- shandite-type Rh3In2S2, (10-11) surface plane, terminated by a half-occupied layer of RhIn over S: r2SCAN surface energy 1.12 J/m2
- hexagonal Ba4 Nb2 O9 (space group No. 176), (0001) surface plane, terminated by a half-occupied layer of Ba over 3 O: r2SCAN surface energy 0.64 J/m2
- orthorhombic Bi1 Li1 Sr1 (space group No. 62), (101) surface plane, terminated by Li over Bi: r2SCAN+rVV10 surface energy 0.77 J/m2
- monoclinic In2 Te5 (space group No. 12), (20-1) surface plane, terminated by Te over Te and In: r2SCAN+rVV10 surface energy 0.16 J/m2
- TbRhIn5 (space group P4/mmm), (100) surface, ending in half a plane of In over TbRhIn2: r2SCAN surface energy 1.02 J/m2
- tetragonal Cu2 O4 Sr1 (space group No. 88), (001) surface plane, terminated by a half-occupied layer of Cu over 2 O: r2SCAN surface energy 1.08 J/m2
- triclinic Ni7 Pd1 Si8 (space group No. 2), (-111) surface plane, terminated by Ni2Si2 over Ni2Si2 and 2 Si: r2SCAN surface energy 1.67 J/m2
- LaIr4B4 (space group P42/n), (110) surface, ending in half a plane of La over B: r2SCAN surface energy 1.88 J/m2
- monoclinic Sb1 Te5 Y5 (space group No. 12), (010) surface plane, terminated by Sb1 Te5 Y5 over Sb1 Te5 Y5: r2SCAN+rVV10 surface energy 0.54 J/m2
- TmAu2 (space group I4/mmm), (001) surface, ending in Au over Tm: r2SCAN surface energy 1.41 J/m2
- monoclinic Ag2 Cd1 Ge1 Se2 Te2 (space group No. 5), (100) surface plane, terminated by a half-occupied layer of Ag over Te: r2SCAN+rVV10 surface energy 0.33 J/m2
- triclinic Mo1 N2 Na4 O2 (space group No. 2), (011) surface plane, terminated by Na over Na and N: r2SCAN surface energy 0.51 J/m2
- cubic Ge7 Ir3 (space group No. 229), (100) surface plane, terminated by Ir (out of IrGe4) over a half-occupied layer of Ge, 4 Ge (out of IrGe4) and Ir4Ge4: r2SCAN surface energy 1.34 J/m2
- CsOH·3H2O (space group P21/c), (10-1) surface, ending in H over CsH: r2SCAN+rVV10 surface energy 0.30 J/m2
- monoclinic S3 Sc2 (space group No. 12), (131) surface plane, terminated by S3 Sc2 over S3 Sc2: r2SCAN surface energy 0.56 J/m2
- triclinic H1 Mg1 Na3 O8 P2 (space group No. 2), (001) surface plane, terminated by a half-occupied layer of NaH over O: r2SCAN surface energy 0.55 J/m2
- monoclinic O9 P3 Y1 (space group No. 11), (001) surface plane, terminated by YO over O and 2 O: r2SCAN surface energy 0.84 J/m2
- Mn6N (space group C2/m), (010) surface, ending in half a plane of Mn2N over 2 Mn: r2SCAN surface energy 1.66 J/m2
- monoclinic Sb1 Sc3 Se2 (space group No. 15), (13-3) surface plane, terminated by Sb1 Sc3 Se2 over Sb1 Sc3 Se2: r2SCAN surface energy 0.92 J/m2
- monoclinic Bi1 P1 Sr2 Zn1 (space group No. 11), (10-1) surface plane, terminated by Bi over Sr: r2SCAN+rVV10 surface energy 0.59 J/m2
- monoclinic Cs1 F2 N1 O4 S2 (space group No. 14), (001) surface plane, terminated by F over O: r2SCAN surface energy 0.09 J/m2
- AgNbO(SeO3)2 (space group Cmcm), (100) surface, ending in Se over O: r2SCAN+rVV10 surface energy 0.31 J/m2
- orthorhombic Ga4 La3 Pt4 (space group No. 71), (011) surface plane, terminated by LaGa over Pt: r2SCAN surface energy 1.03 J/m2
- triclinic Cs1 H3 O6 P2 (space group No. 2), (011) surface plane, terminated by 2 H over a half-occupied layer of O and O: r2SCAN surface energy 0.26 J/m2
- orthorhombic Ca5 Ga2 Sb6 (space group No. 55), (100) surface plane, terminated by Ca (out of CaGa) over Ga (out of CaGa) and Sb: r2SCAN+rVV10 surface energy 0.88 J/m2
- orthorhombic Al1 C1 Zr3 (space group No. 63), (010) surface plane, terminated by a half-occupied layer of Al over 2 Zr: r2SCAN surface energy 1.84 J/m2
- rhombohedral Al2 As2 Ca1 O7 (space group No. 155), (0001) surface plane, terminated by a half-occupied layer of Ca over 3 O: r2SCAN surface energy 0.84 J/m2
- monoclinic Gd2 Ge2 O7 (space group No. 12), (110) surface plane, terminated by 2 O over Gd: r2SCAN surface energy 1.01 J/m2
- C40 CrSi2, (0001) surface plane, terminated by CrSi2 over CrSi2: r2SCAN surface energy 1.99 J/m2
- NbPdSi (space group Pnma), (210) surface, ending in Si over Nb: r2SCAN surface energy 1.97 J/m2
- orthorhombic F2 I1 Na1 O2 (space group No. 63), (010) surface plane, terminated by 2 O over IF2: r2SCAN surface energy 0.24 J/m2
- Ni2Pt (space group C2/m), (001) surface, ending in half a plane of Ni over Pt: r2SCAN surface energy 2.22 J/m2